Crystal & Symmetry & System & Functional & Result & measured \\
\hline
monoclinic LiAlSi2O6 & #15 & - & r²SCAN & high-frequency dielectric constant ε∞ (r2SCAN) 2.76 & - \\
LiCrS2 & P-3m1 & - & r²SCAN+rVV10 & mass density 3.30 g/cm3; E_hull (compound itself excluded from the hull) -81 meV atom⁻¹; cohesive energy per atom 4.19 eV/atom & density = 3.26 g/cm³ (ordered NiAs type, X-ray density, X-ray diffraction) \\
PtSi51 & P1 & (101) surface & r²SCAN & surface energy per unit area 1.59 J m-2 & - \\
HfO2:Ti,Al with a 3-fold VO beside both dopants (Δμ(O) = −1.6 eV) & - & - & VASP (HSE06 single points, Freysoldt) & thermal ionization energy of the first trapped electron 2.33 eV; effective correlation energy U 1.29 eV; binding energy 1.71 eV & - \\
Pa3Np & Pm-3m & (111) surface & GGA-PBE & work function φ 3.29 eV & - \\
orthorhombic K2Li3InS4 & #72 & - & r²SCAN & formation enthalpy -1.37 eV/atom & - \\
ThRhC2 & Amm2 & (100) surface & r²SCAN & surface energy per unit area 1.81 J m-2 & - \\
(0 1 1) monoclinic Mo2N3 surface & #12 & - & r²SCAN & surface energy per unit area 2.55 J m-2 & - \\
trigonal SrTaSbO6 & #149 & - & HSE & calculated Eg^dir 4.83 eV & - \\
rhombohedral barium hexafluoroiridate(IV) & #148 & - & r²SCAN & formation enthalpy -2.73 eV/atom & - \\
orthorhombic Li4TeCl2 & #70 & - & an optimally tuned hybrid with spin-orbit coupling & calculated band-gap energy 5.77 eV & - \\
tetragonal RhIr2SnB & #127 & - & r²SCAN & calculated band-gap energy 0.00 eV & - \\